Simulation summary

## tetragonal Al$_{5}$P$_{3}$As$_{2}$ (I-4m2, #119)
B3LYP results
calculated E$_{g}$^dir: 2.955 eV

## Sr2CdP2 (Ibam)
DFT-PBE results
calculated E$_{g}$^dir: 1.035 eV

## tetragonal lanthanum tantalate (P-4m2, #115), under an applied pressure of 4.5 GPa
DFT-PBE results
calculated E$_{g}$^dir: 2.460 eV

## hexagonal PbZnSe$_{2}$ (P-6m2, #187)
B3LYP results
remark: doubtful: the step to a band edge, which was taken from another method's bands, may not hold here
calculated E$_{g}$^dir: 1.154 eV

## K2MnPI (Ima2), spins alternating (110) planes
DFT-HSE06 results
calculated E$_{g}$^dir: 2.031 eV
largest atomic spin magnetic moment: 4.117 Bohr magnetons

## gallium nitride
r²SCAN0 results
calculated E$_{g}$^dir: 4.222 eV
lab value: band gap = 3.4 eV (2H)

## cubic Mg$_{3}$CdS$_{4}$ (P-43m, #215)
PBE0@PBE results
calculated E$_{g}$^dir: 4.455 eV

## rhombohedral Li$_{2}$HfMoO$_{6}$ (R3, #146), -0.5% [0001] uniaxial strain
HSE06@PBE results
calculated E$_{g}$^dir: 4.444 eV